DFT results

Q: What does LDA give for 3R-molybdenum(IV) telluride (R3m) (+3% biaxial strain in the (0001) plane)?
A: The E_strain is 19.88 meV per atom and the average in-plane stress (σxx + σyy)/2 (tensile > 0) is 4.286 GPa.

Task: estimate the r²SCAN result for Cd3Zn2Se2Te3 (Imm2) (+1% biaxial strain in the (010) plane).
Answer: E_strain 1.515 meV per atom and average in-plane stress (σxx + σyy)/2 (tensile > 0) 0.808 GPa

Task: estimate the GGA-PBEsol result for ScGaAl2N4 (P3m1) (+1% uniaxial strain along [0001], other dimensions held).
Answer: E_strain 1.076 meV per atom and uniaxial stress σ (positive in tension) 2.973 GPa

Q: What does WC give for Li4Cl3Br (Pm-3m) (+1.2% biaxial strain in the (001) plane)?
A: The E_strain is 0.682 meV per atom and the average in-plane stress (σxx + σyy)/2 (tensile > 0) is 0.795 GPa.

Q: What does HSE12s+SOC give for dihafnium sulfide (P63/mmc) (+1.2% biaxial strain in the (10-10) plane)?
A: The E_strain is 5.109 meV per atom and the average in-plane stress (σxx + σyy)/2 (tensile > 0) is 3.437 GPa.

Q: What does SOGGA give for delafossite copper indium oxide (+2.4% shear strain between [0001] and [1-100])?
A: The E_strain is 0.403 meV per atom and the stress in shear is 0.387 GPa.

Q: What does MACE-MPA-0 (machine-learned potential) give for In5AlAs2Sb4 (P3m1) (+1% biaxial strain in the (0001) plane)?
A: The E_strain is 1.807 meV per atom and the average in-plane stress (σxx + σyy)/2 (tensile > 0) is 0.875 GPa.

Q: What does SevenNet-l3i5 (machine-learned potential) give for Y3Co2Ga (P4/mmm) (-2.25% biaxial strain in the (001) plane, other dimensions held)?
A: The E_strain is 12.86 meV per atom and the average in-plane stress (σxx + σyy)/2 (tensile > 0) is -4.774 GPa.

Task: estimate the OFR2 result for delafossite AgAlO2 (R-3m) (+1.6% biaxial strain in the (0001) plane, other dimensions held).
Answer: E_strain 6.302 meV per atom and average in-plane stress (σxx + σyy)/2 (tensile > 0) 5.795 GPa

Q: What does GAM give for B3N2P (I-4m2) (+0.75% biaxial strain in the (110) plane)?
A: The E_strain is 1.488 meV per atom and the average in-plane stress (σxx + σyy)/2 (tensile > 0) is 4.632 GPa.

Q: What does r²SCAN give for Ca3GaO (Pm-3m) (+0.8% biaxial strain in the (001) plane) (remark: doubtful: the k-mesh, or the interpolation on it, may be too coarse)?
A: The E_strain is 0.813 meV per atom and the average in-plane stress (σxx + σyy)/2 (tensile > 0) is 0.731 GPa.

Q: What does HSE give for barium metaantimonate (P4/mmm) (-2% biaxial strain in the (001) plane)?
A: The E_strain is 13.39 meV per atom and the average in-plane stress (σxx + σyy)/2 (tensile > 0) is -8.003 GPa.

Q: What does GGA-PBEsol give for Ag2ZnSnTe4 (I-4) (+2.25% biaxial strain in the (001) plane, other dimensions held)?
A: The E_strain is 9.293 meV per atom and the average in-plane stress (σxx + σyy)/2 (tensile > 0) is 2.023 GPa.

Task: estimate the GGA-PBEsol result for HgTe (F-43m) (+1.5% biaxial strain in the (110) plane).
Answer: E_strain 3.106 meV per atom and average in-plane stress (σxx + σyy)/2 (tensile > 0) 0.984 GPa

Q: What does HSE give for Sn4SSe3 (R-3m) (-3.6% uniaxial strain along [1-100])?
A: The E_strain is 6.864 meV per atom and the uniaxial stress σ (positive in tension) is -2.137 GPa.

Q: What does BLYP+D3(BJ) give for aluminum(III) oxide (R3m) (-1.5% biaxial strain in the (0001) plane)?
A: The E_strain is 7.382 meV per atom and the average in-plane stress (σxx + σyy)/2 (tensile > 0) is -8.868 GPa.

Task: estimate the GGA-PBEsol result for cadmium carbodiimide (R-3m) (+1.2% shear strain between [11-20] and [1-100]).
Answer: E_strain 0.171 meV per atom and stress in shear 0.349 GPa

Q: What does AM05 give for tetragonal silicon(IV) sulfide (+0.75% uniaxial strain along [110])?
A: The E_strain is 0.100 meV per atom and the uniaxial stress σ (positive in tension) is 0.185 GPa.

Q: What does PET-MAD-S 1.6 (machine-learned potential) give for BaCdIn3 (I-4m2) (+2% uniaxial strain along [100])?
A: The E_strain is 1.711 meV per atom and the uniaxial stress σ (positive in tension) is 0.997 GPa.

Q: What does r²SCAN give for Ag2HgGeSe2Te2 (Fmm2) (-1.5% uniaxial strain along [100])?
A: The E_strain is 0.682 meV per atom and the uniaxial stress σ (positive in tension) is -0.500 GPa.

Task: estimate the LDA result for Sn2GeSSe5 (P3m1) (+3.6% shear strain between [11-20] and [1-100]).
Answer: E_strain 3.506 meV per atom and stress in shear 1.363 GPa

Task: estimate the PET-OMAD-S (machine-learned potential) result for Cs2AgAs (Cmcm) (+1.5% biaxial strain in the (001) plane).
Answer: E_strain 1.584 meV per atom and average in-plane stress (σxx + σyy)/2 (tensile > 0) 0.494 GPa

Task: estimate the LDA result for silicon ditelluride (Ibam) (+0.75% biaxial strain in the (001) plane).
Answer: E_strain 0.207 meV per atom and average in-plane stress (σxx + σyy)/2 (tensile > 0) 0.249 GPa

Task: estimate the LDA result for wurtzite beryllium monoxide (-1.5% biaxial strain in the (11-20) plane).
Answer: E_strain 5.113 meV per atom and average in-plane stress (σxx + σyy)/2 (tensile > 0) -7.871 GPa

Task: estimate the GGA-PBEsol result for ScInGaN3 (P3m1) (+0.75% uniaxial strain along [0001]).
Answer: E_strain 0.671 meV per atom and uniaxial stress σ (positive in tension) 2.687 GPa

Q: What does MACE-MPA-0 (machine-learned potential) give for SnSi6C (P-42m) (+2.4% biaxial strain in the (001) plane, other dimensions held)?
A: The E_strain is 10.89 meV per atom and the average in-plane stress (σxx + σyy)/2 (tensile > 0) is 3.644 GPa.

Q: What does rev-vdW-DF2 give for silicon monophosphide (P-3m1) (-0.5% biaxial strain in the (0001) plane)?
A: The E_strain is 0.626 meV per atom and the average in-plane stress (σxx + σyy)/2 (tensile > 0) is -0.940 GPa.

Task: estimate the r²SCAN result for ceria (ceric oxide) (Fm-3m) (-1.6% biaxial strain in the (001) plane).
Answer: E_strain 9.728 meV per atom and average in-plane stress (σxx + σyy)/2 (tensile > 0) -6.809 GPa

Task: estimate the r2SCAN+rVV10 result for GaSb3Se4Te2 (R3m) (+1.6% biaxial strain in the (0001) plane, other dimensions held).
Answer: E_strain 4.673 meV per atom and average in-plane stress (σxx + σyy)/2 (tensile > 0) 1.685 GPa

Task: estimate the PET-OMat-S (machine-learned potential) result for PbSi4C (Imm2) (-1.2% uniaxial strain along [010]).
Answer: E_strain 0.995 meV per atom and uniaxial stress σ (positive in tension) -1.358 GPa

Q: What does PET-OMAD-S (machine-learned potential) give for RhPdCuAl (F-43m) (+2% biaxial strain in the (111) plane)?
A: The E_strain is 10.99 meV per atom and the average in-plane stress (σxx + σyy)/2 (tensile > 0) is 6.556 GPa.

Q: What does PET-OMat-S (machine-learned potential) give for BeHgS2 (Cm) (+1.5% biaxial strain in the (001) plane)?
A: The E_strain is 2.740 meV per atom and the average in-plane stress (σxx + σyy)/2 (tensile > 0) is 1.461 GPa.